Calculated properties

- MoN (Pnma), Au on Mo's site, rich limits set by the pure elements or spontaneous vacancies, ignoring other compounds: RPBE on r2SCAN geometries (remark: not checked against measurements; the perfect host can distort, which makes this less sure) dissolution energy of Au from bulk Au (Mo-rich) 4.60 eV, dissolution energy of Au from bulk Au (N-rich) 4.16 eV
- HCO adsorbed on the Ru(0001) surface precovered with 4.9 × 10^14 C2H5/cm², lateral cell area: 1.02 nm²: RPBE//rev-vdW-DF2 (remark: the same calculation in rev-vdW-DF2 missed its lab check on clean surfaces; an adsorbed state may be short-lived; the layer has a lower arrangement that the search missed; the search may have missed a lower arrangement of the layer) change in adsorption energy relative to the clean surface (positive = weaker binding) 0.28 eV
- Ni2Si (Pnma), isolated [100] wire in vacuum, 0.81 nm in diameter,, modeled as a periodic Ni16Si8 cell of 24 atoms: RPBE on rescaled r2SCAN geometries (remark: partly reconstructed from the ideal cut) Fermi-level DOS per atom 0.549 states/(eV atom)
- gaseous BH(NEt2), name: (diethylamido)hydridoboron: binary-encounter-Bethe (BEB) theory on G0W0 levels//ωB97X-D3(BJ) (remark: this method missed its lab check) peak electron-impact total ionization cross section (TICS) 16.4 Å²
- (110) face of bare tantalum, ordered monolayer of the amine C18H39N (R-NH2 → RNH2*, R = octadecyl), molecular coverage 5.21 nm⁻², 2 per periodic cell: rev-vdW-DF2 (remark: not checked against measurements) reaction energy per molecule relative to the uncoated surface and gas-phase molecules (negative = favorable) -2.38 eV, monolayer formation energy per unit area from the uncoated surface and the gas (negative if favourable) -12.4 eV/nm², work function Φ of the uncoated substrate 5.01 eV
- single Ni atom adsorbed on Nb(110): transition-state theory on RPBE with r2SCAN+rVV10's prefactor (remark: the same calculation in r2SCAN+rVV10 missed its lab check on barriers) hop frequency per pathway in the easiest direction at 25 °C 620000 s⁻¹, hop frequency per pathway in the easiest direction at 100 °C 1.2e+07 s⁻¹, hop frequency per pathway in the easiest direction at 250 °C 3.6e+08 s⁻¹, hop frequency per pathway in the easiest direction at 400 °C 2.4e+09 s⁻¹
- amorphous In-Ga oxide (In:Ga = 1:1), O atom (bonded to 1 In and 2 Ga; 3.18 Å from the defect) at an O vacancy holding two H (charge +2; as one H on metal and a hydroxyl; the missing O was bonded to 3 Ga; nearest metals Ga at 1.9 Å, Ga at 2.0 Å, Ga at 2.4 Å, In at 3.3 Å and Ga at 3.3 Å): r2SCAN (remark: not checked against measurements; a learned potential made the glass; without the cell's charged background, about 0.2 eV higher per unit of positive charge; with the core hole its sign may differ) initial-state ΔBE(O 1s) vs. the O mean in the defect-free film 0.11 eV, O 1s binding energy shift in the initial-state approximation, relative to the same atom without the defect 0.00 eV
- reaction Si2H6* + Br* -> SiH3SiH2* + HBr* on silicon-terminated NbSi2(10-12) precovered with 6.5 Br/nm², lateral cell area: 1.53 nm²: r2SCAN+rVV10//rev-vdW-DF2 (remark: the same calculation in rev-vdW-DF2 missed its lab check on clean surfaces' barriers; the barrier may be too high, as the path starts above the reactants' lowest state; the surface itself rearranges; the layer rearranges into a higher form than its reference, and a lower one may exist; it binds differently on the clean surface; the clean surface's value is doubtful) TS energy shift, covered minus clean surface, gas-referenced 2.21 eV
- amorphous In-Ga-Zn oxide (In:Ga:Zn = 3:2:1), Ga atom (bonded to 4 O; 3.48 Å from the defect) at an O vacancy holding one H (charge -1; as H on metal; the missing O was bonded to 1 In, 2 Ga and 1 Zn; nearest metals Ga at 1.8 Å, Ga at 2.2 Å, In at 2.5 Å, Ga at 3.0 Å and Zn at 3.2 Å): r2SCAN (remark: not checked against measurements; a learned potential made the glass; it may ionize in a larger cell; metals trap two of the electrons, and in HSE06 such forms are almost never as stable as charge +1; includes a lasting rearrangement of the glass; without the cell's charged background, about 0.2 eV higher per unit of positive charge; with the core hole its sign may differ) initial-state ΔBE(Ga 1s) vs. the Ga mean in the defect-free film -0.17 eV, Ga 1s binding energy shift in the initial-state approximation, relative to the same atom without the defect -0.09 eV
- rutile SnO2 (P42/mnm), Ir on Sn's site, charge +2, spin 1/2, about D2h symmetry, nucleus: Sn with 6 O at 2.04 to 2.24 Å, 3.77 Å from the atom with the most spin, mean of 4 alike: r2SCAN on HSE06 geometries (remark: the isotropic part lacks core polarization) isotropic ¹¹⁹Sn hyperfine coupling constant A_iso -0.28 MHz, A_dip(¹¹⁹Sn) (A∥ = A_iso + 2A_dip) -4.27 MHz
- Al2Sc (Fd-3m), suspended (110)-oriented film, 0.62 nm in thickness,, 5-atomic-layer slab with two Al-terminated surfaces: RPBE on rescaled r2SCAN geometries (remark: functionals differ widely on its moments) Fermi-level DOS per atom 0.825 states/(eV atom)
- γ-InSe (R3m), interstitial Ni: HSE06 d_min(Ni–Se), q = +1 2.47 Å
- monoclinic HfO2 (P21/c), Lu–Lu complex (Lu_Hf–Lu_Hf), charge -1, spin 1/2, about C1 symmetry, nucleus: Hf with 7 O at 2.05 to 2.21 Å, 2.1 Å from the atom with the most spin: PBEsol on HSE06 geometries (remark: this charge is never the stable one; the isotropic part lacks core polarization) Hf-177 isotropic HFCC -14.9 MHz, axial part (A∥ − A_iso)/2 of the ¹⁷⁷Hf hyperfine tensor -0.39 MHz
- W (Pm-3n), interstitial He, most stable site, He taken from He gas: r2SCAN+rVV10 on rescaled r2SCAN geometries (remark: not checked against measurements) solution energy without ZPE correction 5.73 eV, heat of solution with the ZPE correction calculated in r2SCAN 5.82 eV
- amorphous oxide of Ga and Zn in the atomic ratio 2:1, Ga atom (bonded to 4 O; 2.64 Å from the defect) at an O vacancy with one H 2.2 Å away (charge -1; as H on metal; the missing O was bonded to 2 Ga and 1 Zn; the metals nearest to the vacant site are Ga at 1.2 Å, Zn at 1.9 Å, Ga at 2.4 Å, Ga at 2.7 Å and Zn at 3.1 Å): r2SCAN (remark: such values missed their lab check; a learned potential made the glass; metals trap two of the electrons) ⁷¹Ga quadrupolar coupling constant C_Q 12.6 MHz, EFG asymmetry parameter η 0.32
- reaction Al(CH3CH(CH2)CH3)3I* → Al(CH3CH(CH2)CH3)3* + I* on Al/Cu-terminated θ-CuAl2(101): harmonic transition-state theory on RPBE//rev-vdW-DF2 (remark: no saddle was found on the path) log10 of the forward rate coefficient in s⁻¹ at 200 °C 13.0, log10 of the forward rate coefficient in s⁻¹ at 300 °C 13.1, log10 of the forward rate coefficient in s⁻¹ at 400 °C 13.1, log10(k_rev/s⁻¹) at 300 °C, per site at unit coverages 11.4
- 4H-SiC (P63mc), C–Mg complex (C_i–Mg_Si), 4H, Si(k) site, q = +1, S = 1/2, approx. Cs symmetry: PBEsol on HSE06 geometries net unpaired spin on all carbon atoms combined 0.77 electrons, net unpaired spin on all magnesium atoms combined 0.02 electrons, net unpaired spin on all silicon atoms combined 0.21 electrons
- HfZrO4 (Pc), H–C complex (H_i–C_O), O site, CN = 2 Hf + 2 Zr, ⟨d⟩ = 2.19 Å, M = 1 μB (q = 0) and 0 μB (q = -1), metastable geometry for q = 0: HISS + one-dimensional multiphonon theory with HSE06 coupling (remark: one charge is never the lowest (negative U); the host also self-traps holes; from an extrapolated curve; other routes probably dominate; such values missed their lab check badly, and real capture can be far faster) direct NMP hole capture cross section, 300 K, charge state -1 6.7e-23 cm²
- NH2 on H-terminated GaN(0001) with 0.75 ML H relative to the top-layer Ga atoms, adsorbed as the whole molecule, 0.95 per square nanometre: rev-vdW-DF2//r2SCAN+rVV10 (remark: not checked against measurements; the slab has an unscreened polarization field; at best metastable, as a reacted form is lower in r2SCAN+rVV10) adsorption energy (negative if bound) -1.74 eV
- CoCp2 adsorbed on hydroxylated bixbyite Y2O3(111), with 3.1 bridging OH per nm², adsorbed as the whole molecule, 0.52 per square nanometre: r2SCAN+rVV10 Q_Bader(adsorbate), net -0.02 e, adsorption-induced vacuum level shift -0.17 eV, unsigned net spin moment of the adsorbate by Hirshfeld population analysis 0.97 μB
- 8-formula-unit SrTiO3 perovskite supercell with 1 Na substituted for Sr and 1 Nb for Ti, stress-free SQS, one configuration, sp. gr. Cm, pseudocubic c ≥ b ≥ a: PBEsol (remark: not checked against measurements; the cell is polar, so this may be a frozen ferroelectric's response; omits the quantum motion that keeps real SrTiO3 non-polar; includes local shifts around the defects) polarization P from ionic displacements and formal charges 15.9 μC/cm²
- MgO (Fm-3m), C on O's site, net spin 1 μB at charge +3 and 2 μB at charge +2, in a metastable form at charge +2: r2SCAN (remark: it has rearranged away from the named sites; one charge is never the lowest (negative U); a lower electronic state was found; such values missed their lab check) luminescence band width at 0 K for capture of an electron by the defect with charge +3 0.63 eV, FWHM at 0 K of the luminescence from hole capture by a centre of charge +2 0.64 eV
- Ir (Fm-3m), cleavage along a (111) plane doped with Ni at Ir sites, Γ_Ni = 3.91 nm⁻² (1 per 4 primitive 2D cells), cell charge q = 0, cleaved between atomic planes spaced by 2.22 Å: r2SCAN (remark: not checked against measurements; r2SCAN probably overstates the clean faces' magnetism) Griffith work of fracture after relaxation (both fracture surfaces together) 5.07 J/m^2
- amorphous oxide of Ga and Zn in the atomic ratio 1:1, O atom (bonded to 1 Ga and 2 Zn; 3.50 Å from the defect) at an O vacancy with one H 2.2 Å away (charge -1; as H on metal; the missing O was bonded to 1 Ga and 3 Zn; the metals nearest to the vacant site are Zn at 1.5 Å, Zn at 1.9 Å, Zn at 2.1 Å, Ga at 2.3 Å and Ga at 3.4 Å): LAK on r2SCAN geometries (remark: such values missed their lab check; a learned potential made the glass; the structure isn't a minimum in HSE06; metals trap two of the electrons) C_Q(¹⁷O) 3.94 MHz